{"compound": "uranium trialuminide (UAl3)", "space_group": "Pm-3m, cubic", "method": "B3LYP", "spin magnetic moment μS on the uranium atom [μ_B]": 2.42}